r²SCAN gives BaRa2In3Si3H3 (R3, No. 146) an average electron effective mass of 0.31 m0.
PBEsol gives Ga4NPAs2 (P3m1) an E_f of -0.18 eV atom⁻¹.